Task: estimate the DFT (PBEsol) result for Ca3CdO4 (Pmmm) (remark: doubtful).
Answer: reciprocal of the direction-averaged inverse hole effective mass 1.032 m_e